Crystal	System	Theory	Remark	Isotropic ⁹¹Zr HFCC [MHz]
monoclinic zirconium dioxide	fluorine–gallium complex (Fᵢ–Ga_{Zr}), charge -1, spin 1/2, about C1 symmetry, nucleus: Zr with 7 O at 2.09 to 2.29 Å and 1 F at 2.15 Å, 2.22 Å from the atom with the most spin	HSE06	this charge is never the stable one; the isotropic part is numerically unsure by about 3 MHz; the isotropic part lacks core polarization	12.7